Simulation summary

MoO2I2(ads) → MoOI2(ads) + O(ads) on Mo(110) at an I precoverage of 5.3 nm⁻², slab area 1.12 × 10⁻¹⁴ cm² per cell
functional: rev-vdW-DF2
remark: the barrier may be too high, as the path starts above the reactants' lowest state; the layer rearranges into a higher form than its reference, and a lower one may exist
dTS(Mo-O), breaking bond: 2.50 angstrom
imaginary frequency of the transition state (magnitude, rigid slab): 89 1/cm
q_ads(TS), net Bader charge: -2.23 e
ZPE(TS) − ZPE(reactant state): -0.02 eV